Computed values

We ran r2SCAN+rVV10 on one Ne atom in non-crystalline HfAl2O5 (at one cell's bottleneck, in a ring of 3 Al, 1 Hf and 4 O atoms, centred 2.01 Å from the nearest atom of the undisturbed glass, closest contact Ne to O 2.18 Å, at the transition state) (remark: a learned potential made the glass; bonds of the glass change) and found that its QTAIM charge of Ne is -0.06 e, its displacement of the most displaced atom of the amorphous host is 0.62 Å and its glass strain energy is 0.72 eV.